{"formula": "monoclinic C₇H₈N₄S", "sg": "P2₁", "case": "-2% (001) biaxial strain", "xc": "HSE06+D3", "calculated direct band gap [eV]": 3.851}
{"formula": "orthorhombic Ba₂Ni₃P₃", "sg": "Immm", "xc": "r²SCAN", "calculated Eg [eV]": 0.00}